Calculated properties

| Compound | Case | Method | Closest-contact distance between adsorbate F and surface Pd atoms not bonded to each other [Å] |
|---|---|---|---|
| octafluorocyclobutane adsorbed on bare Pd(111) | undissociated, 0.95 molecules/nm² | r2SCAN+rVV10 | 2.99 |